DFT results

Formula & Space group & System & Functional & Remark & Result \\
\hline
Sr$_{2}$NiRh$_{3}$ & R-3m, #166 & - & r2SCAN + SOC & - & MAE/V 0.22 MJ/m³; MCA energy 0.15 meV per magnetic atom \\
Pb7SnTe8 & Fm-3m & - & r2SCAN + SOC & The undoped crystal's own electrons and holes change the coefficient by 10 μV/K or more up to 10¹⁹ per cm³ at 300 K, up to 10¹⁹ at 600 K and up to 10²⁰ at 900 K, and the second set's often at heavier doping and lower temperature too. Those values, of which some even have their sign reversed, hang on the overlap, and on giving electrons and holes the same relaxation time. r2SCAN can close a real gap. HSE06 gives these bands no gap & undoped thermopower S at 300 K with relaxation time inversely proportional to the DOS -22 μV/K \\
Ba$_{4}$AuGa & P4/mmm, #123 & 197Au Mössbauer spectrum & r2SCAN+rVV10 & - & quadrupole splitting ΔE$_{Q}$ of Au 0.33 mm/s; zz component of the Au electric-field-gradient tensor in its principal axis system 3.15 ×10²¹ V/m²; EFG asymmetry parameter η at the Au site 0.00 \\
wurtzite-stannite Cu$_{2}$MgSiS$_{4}$ & - & - & DFT-r2SCAN & signs depend on the cell's orientation & purely electronic Pockels coefficient r33 0.03 pm/V \\
Zr$_{4}$AuGa & P4/mcc, #124 & - & DFT-r2SCAN & - & zz component of the Au electric-field-gradient tensor in its principal axis system 4.97 ×10²¹ V/m²; EFG asymmetry parameter η at the Au site 0.00 \\
marcasite-type RuSb2 & Pnnm & Ge on Sb's site & DD-RSH-CAM & - & acceptor ionization energy (0/−) 0.00 eV; charge-state transition level (0/−) under the CBM 0.34 eV \\
BaTi$_{2}$O$_{5}$ & Pnma, #62 & Nb replacing Ti ($\mathrm{Nb_{Ti}}$), Wyckoff site 4c, atomic coordinates 0.27, 0.25, 0.9 & r2SCAN with HSE06 band edges & - & classical activation energy for non-radiative capture of a hole by the defect with charge 0 3.24 eV \\
Mn$_{2}$TiO$_{6}$ & C2/m, #12 & - & r2SCAN+U+rVV10 & - & Néel temperature 48 K; maximum magnon velocity v$_{max}$ 1.6 km/s; slowest magnon speed 0.31 km/s \\